{"compound": "La–W pair (neutral atoms, isolated)", "system": "lowest electronic state found, relative to the separate atoms", "method": "scalar-relativistic MP2", "remark": "not checked against measurements; lacks spin-orbit coupling, which matters here; far from CCSD(T), as second order isn't enough", "E_int at R = 1.6 Å [eV]": 14.86, "E_int at R = 1.8 Å [eV]": 1.869}
{"compound": "Kr–Ta pair (neutral atoms, isolated)", "system": "lowest electronic state found, relative to the separate atoms", "method": "scalar-relativistic CCSD(T)", "remark": "not checked against measurements; lacks spin-orbit coupling, which matters here", "E_int at R = 1.8 Å [eV]": 9.692, "E_int at R = 2 Å [eV]": 4.459, "E_int at R = 2.2 Å [eV]": 2.049, "E_int at R = 2.4 Å [eV]": 0.975, "E_int at R = 2.6 Å [eV]": 0.506, "E_int at R = 2.8 Å [eV]": 0.287}
{"compound": "an isolated pair of neutral P and Sr atoms", "system": "lowest electronic state found, relative to the separate atoms", "method": "scalar-relativistic MP2", "remark": "not checked against measurements", "E_int at R = 0.5 Å [eV]": 1149.2, "E_int at R = 0.6 Å [eV]": 648.1, "E_int at R = 0.7 Å [eV]": 399.6, "E_int at R = 0.8 Å [eV]": 264.2, "E_int at R = 0.9 Å [eV]": 179.4, "E_int at R = 1 Å [eV]": 121.2}
{"compound": "B–Pb pair (neutral atoms, isolated)", "system": "lowest electronic state found, relative to the separate atoms", "method": "scalar-relativistic Hartree-Fock", "remark": "not checked against measurements", "E_int at R = 0.5 Å [eV]": 696.2, "E_int at R = 0.6 Å [eV]": 402.0, "E_int at R = 0.7 Å [eV]": 237.6}
{"compound": "Ar–La pair (neutral atoms, isolated)", "system": "lowest electronic state found, relative to the separate atoms", "method": "scalar-relativistic LDA", "remark": "not checked against measurements", "E_int at R = 0.6 Å [eV]": 977.8, "E_int at R = 0.7 Å [eV]": 589.4, "E_int at R = 0.8 Å [eV]": 379.0, "E_int at R = 0.9 Å [eV]": 254.2, "E_int at R = 1 Å [eV]": 174.1, "E_int at R = 1.1 Å [eV]": 118.9}
{"compound": "Cu–Cd pair (neutral atoms, isolated)", "system": "lowest electronic state found, relative to the separate atoms", "method": "scalar-relativistic ωB97M-V", "remark": "not checked against measurements", "E_int at R = 0.3 Å [eV]": 8713.3, "E_int at R = 0.35 Å [eV]": 5850.9, "E_int at R = 0.4 Å [eV]": 4072.2, "E_int at R = 0.45 Å [eV]": 2938.9, "E_int at R = 0.5 Å [eV]": 2114.1, "E_int at R = 0.6 Å [eV]": 1110.9}
{"compound": "an isolated pair of neutral I and Re atoms", "system": "lowest electronic state found, relative to the separate atoms", "method": "scalar-relativistic r2SCAN", "remark": "not checked against measurements; lacks spin-orbit coupling, which matters here", "E_int at R = 1.2 Å [eV]": 134.8, "E_int at R = 1.3 Å [eV]": 89.69, "E_int at R = 1.4 Å [eV]": 59.04, "E_int at R = 1.5 Å [eV]": 38.61, "E_int at R = 1.6 Å [eV]": 24.77, "E_int at R = 1.8 Å [eV]": 8.790}
{"compound": "an isolated pair of neutral Zr and Tl atoms", "system": "lowest electronic state found, relative to the separate atoms", "method": "scalar-relativistic MP2", "remark": "not checked against measurements; lacks spin-orbit coupling, which matters here", "E_int at R = 1.1 Å [eV]": 181.0, "E_int at R = 1.2 Å [eV]": 119.9, "E_int at R = 1.3 Å [eV]": 80.66, "E_int at R = 1.4 Å [eV]": 54.76, "E_int at R = 1.5 Å [eV]": 37.40, "E_int at R = 1.6 Å [eV]": 25.50}
{"compound": "an isolated pair of neutral Kr and Te atoms", "system": "lowest electronic state found, relative to the separate atoms", "method": "scalar-relativistic CCSD(T)", "remark": "not checked against measurements", "E_int at R = 1.5 Å [eV]": 36.41, "E_int at R = 1.6 Å [eV]": 25.06, "E_int at R = 1.8 Å [eV]": 11.84, "E_int at R = 2 Å [eV]": 5.668, "E_int at R = 2.2 Å [eV]": 2.865, "E_int at R = 2.4 Å [eV]": 1.654}
{"compound": "La–Hg pair (neutral atoms, isolated)", "system": "lowest electronic state found, relative to the separate atoms", "method": "scalar-relativistic r2SCAN", "remark": "not checked against measurements; r2SCAN's free La atom has a configuration that isn't the lowest in CCSD(T)", "E_int at R = 1.2 Å [eV]": 147.0, "E_int at R = 1.3 Å [eV]": 96.90, "E_int at R = 1.4 Å [eV]": 64.95, "E_int at R = 1.5 Å [eV]": 44.13, "E_int at R = 1.6 Å [eV]": 30.30, "E_int at R = 1.8 Å [eV]": 14.37}
{"compound": "an isolated pair of neutral Br and Re atoms", "system": "lowest electronic state found, relative to the separate atoms", "method": "scalar-relativistic LDA", "remark": "not checked against measurements", "E_int at R = 0.8 Å [eV]": 535.2, "E_int at R = 0.9 Å [eV]": 329.5, "E_int at R = 1 Å [eV]": 206.6}
{"compound": "H–Ne pair (neutral atoms, isolated)", "system": "lowest electronic state found, relative to the separate atoms", "method": "scalar-relativistic CCSD(T)", "remark": "not checked against measurements", "E_int at R = 1.2 Å [eV]": 2.041, "E_int at R = 1.3 Å [eV]": 1.520, "E_int at R = 1.4 Å [eV]": 1.124, "E_int at R = 1.5 Å [eV]": 0.825, "E_int at R = 1.6 Å [eV]": 0.602, "E_int at R = 1.8 Å [eV]": 0.314}
{"compound": "Na–Sc pair (neutral atoms, isolated)", "system": "lowest electronic state found, relative to the separate atoms", "method": "scalar-relativistic MP2", "remark": "not checked against measurements", "E_int at R = 1.5 Å [eV]": 9.698, "E_int at R = 1.6 Å [eV]": 6.961, "E_int at R = 1.8 Å [eV]": 3.918, "E_int at R = 2 Å [eV]": 2.425, "E_int at R = 2.2 Å [eV]": 1.606, "E_int at R = 2.4 Å [eV]": 1.139}
{"compound": "Kr–Hg pair (neutral atoms, isolated)", "system": "lowest electronic state found, relative to the separate atoms", "method": "scalar-relativistic PBE0", "remark": "not checked against measurements", "E_int at R = 0.8 Å [eV]": 649.4, "E_int at R = 0.9 Å [eV]": 401.3, "E_int at R = 1 Å [eV]": 252.0, "E_int at R = 1.1 Å [eV]": 161.9, "E_int at R = 1.2 Å [eV]": 106.4, "E_int at R = 1.3 Å [eV]": 71.28}
{"compound": "Be–Sn pair (neutral atoms, isolated)", "system": "lowest electronic state found, relative to the separate atoms", "method": "scalar-relativistic r2SCAN", "remark": "not checked against measurements", "E_int at R = 1.5 Å [eV]": 6.005, "E_int at R = 1.6 Å [eV]": 3.539, "E_int at R = 1.8 Å [eV]": 0.508, "E_int at R = 2 Å [eV]": -0.904, "E_int at R = 2.2 Å [eV]": -1.425}
{"compound": "an isolated pair of neutral Tl and Pb atoms", "system": "lowest electronic state found, relative to the separate atoms", "method": "scalar-relativistic PBE0", "remark": "not checked against measurements", "E_int at R = 0.45 Å [eV]": 8520.9, "E_int at R = 0.5 Å [eV]": 5971.9, "E_int at R = 0.6 Å [eV]": 3197.7, "E_int at R = 0.7 Å [eV]": 1838.5, "E_int at R = 0.8 Å [eV]": 1097.9, "E_int at R = 0.9 Å [eV]": 677.3}